Calculated properties

When GaBN2 (space group P-6m2) (external pressure of 4 GPa) is calculated with r2SCAN+D4, the calculated energy gap is 1.20 eV.

When SnGe4Se5 (space group C2/m) (uniaxial strain ε = +1% along [100]) is calculated with HSE06, the calculated energy gap is 0.00 eV.

We ran MS-PBEl on ZrPt6Ag (space group P4/mmm) ((001) plane strained biaxially by -1.2%) and found that its calculated energy gap is 0.00 eV.

We ran HSE12s on Sc8ZrN6 (space group R-3) (external pressure of 4.5 GPa) and found that its calculated energy gap is 0.00 eV.

We ran HSE06 on Re3Ir (space group Pm-3m) and found that its calculated energy gap is 0.00 eV.

We ran HSE06 on MnNiGe (space group P63/mmc) and found that its calculated energy gap is 0.00 eV.

When Fe7Al (space group I4/mmm) ((001) plane strained biaxially by +3.6%) is calculated with HSE06, the calculated energy gap is 0.00 eV.

When Bi4SSeTe4 (space group R3m) (+1% uniaxial strain along [11-20]) is calculated with HSE06, the calculated energy gap is 0.47 eV.

We ran TM on Zr2SeS (space group C2/c) and found that its calculated energy gap is 0.00 eV.

Experimentally, unstrained YN (Fm-3m) has a band gap of 1.5 eV. We ran r2SCAN on rock-salt yttrium nitride (space group Fm-3m) ((110) plane strained biaxially by -1.6%) and found that its calculated energy gap is 0.49 eV.

When Cu2InGaO4 (space group R-3m) is calculated with HSE06, the calculated energy gap is 1.86 eV.

When C7H5Sb (space group Pc) is calculated with HISS+SOC, the calculated energy gap is 1.91 eV.

When CaLa2IrO6 (space group R-3) is calculated with LDA, the calculated energy gap is 0.00 eV.

When Cu3Co (space group Immm) is calculated with r2SCAN, the calculated energy gap is 0.00 eV.

We ran HSE06 on K3NbO2SeS (space group Cm) and found that its calculated energy gap is 3.98 eV.

When ScInAl2N4 (space group Cmmm) (external pressure of 3 GPa) is calculated with SCAN+rVV10, the calculated energy gap is 2.60 eV.

We ran LDA on MoS3 (space group P63) and found that its calculated energy gap is 0.42 eV.

We ran PBEsol on Mn2Fe5Pd3 (space group P2/m) (remark: doubtful) and found that its calculated energy gap is 0.00 eV.

When ZrNbCN (space group Pmma) ((001) plane strained biaxially by -0.5%) is calculated with HSE06, the calculated energy gap is 0.00 eV.

When MgSn2I6 (space group C2/m) (using the MgGe2I6 cell parameters) is calculated with SCAN0, the calculated energy gap is 3.14 eV.

When Mg2Ga2S2Se3 (space group P-3m1) is calculated with HSE06+D3(BJ), the calculated energy gap is 1.88 eV.

When TlVF8 (space group Amm2) (uniaxial strain ε = -1% along [001]) is calculated with evGW0@r2SCAN, the calculated energy gap is 4.62 eV.

When B6NP4As (space group P3m1) is calculated with HSE06, the calculated energy gap is 1.08 eV.

When NaAu3ZrTe4 (space group P-43m) is calculated with HSE06, the calculated energy gap is 1.44 eV.